According to HISS, Hf substituting for U in U3O8 [P-62m] (16.7% Hf) has a calculated ε(lowest unoccupied) − ε(highest occupied) of 4.399 eV, a net spin magnetisation per cell of 2 Bohr magnetons and a maximum spin magnetic moment on a single atom of 0.832 Bohr magnetons.
At the DFT-LDA level, an As-for-S substitution (AsS) (next to 4 Ag and 2 Y) in CaYAgS$_3$ [C2/m] (site fraction 1/18) shows a calculated ε(lowest unoccupied) − ε(highest occupied) of 0.000 eV.
At the HSE06 hybrid DFT level, a neutral I vacancy (VI) (1-fold site) in MnI$_4$ [P$\bar{1}$] (30-atom supercell) shows a calculated ε(lowest unoccupied) − ε(highest occupied) of 0.016 eV, a net spin magnetisation per cell of 19 Bohr magnetons and a maximum spin magnetic moment on a single atom of 4.224 Bohr magnetons.
At the HSE06 hybrid DFT level, a neutral Pd self-interstitial ($\mathrm{Pd_{i}}$) in HfPdSi [Pnma] (24-atom supercell) shows a calculated ε(lowest unoccupied) − ε(highest occupied) of 0.000 eV.
According to HSE06 hybrid DFT, Mo substituting for Cu in stannite Cu2HgSnSe4 [I-42m] (1 in 8) has a calculated ε(lowest unoccupied) − ε(highest occupied) of 0.000 eV.
At the DD-PBE0 level, a neutral Rb vacancy (VRb) in CsRbK$_2$OI$_2$ [I4mm] (35-atom supercell) shows a calculated ε(lowest unoccupied) − ε(highest occupied) of 2.648 eV, a net spin magnetisation per cell of 1 Bohr magnetons and a maximum spin magnetic moment on a single atom of 0.742 Bohr magnetons.
At the B1WC level, a P-for-O substitution (PO) (site 3 of 4) in Ba$_2$WO$_5$ [Pnma] (site fraction 1/20) shows a calculated ε(lowest unoccupied) − ε(highest occupied) of 0.000 eV.
According to HSE06 hybrid DFT, a Sn-for-Ga substitution (SnGa) (site 1 of 2) in In$_2$Ga$_2$Al$_3$N$_7$ [R3m] (site fraction 1/6) has a calculated ε(lowest unoccupied) − ε(highest occupied) of 0.000 eV.